Task: estimate the r²SCAN result for cubic Al (aluminium) in Fm-3m, #225 (shear plane (110), shear direction [001], remaining stresses zero).
Answer: shear modulus (at small strain) 48 GPa